Computed values

cubic Y2O3 in Ia-3, N on O's site next to N on O's site, charge +2, C2 symmetry, atom: one of the defect's two N, with 1 N and 3 Y as neighbours | DFT-r2SCAN | on-site force constant (stiffest axis, with all other atoms held): 54.5 eV/Å² | on-site force constant (middle axis, with all other atoms held): 7.94 eV/Å² | on-site force constant (softest axis, with all other atoms held): 2.95 eV/Å²
tetragonal germania, silicon–fluorine complex (Si$_{\mathrm{Ge}}$–F$_{\mathrm{O}}$), charge +1, C2v symmetry, atom: the defect's Si, with 5 O and 1 F as neighbours | DFT-r2SCAN | on-site force constant (stiffest axis, with all other atoms held): 34.6 eV/Å² | on-site force constant (middle axis, with all other atoms held): 25.9 eV/Å² | on-site force constant (softest axis, with all other atoms held): 25.3 eV/Å²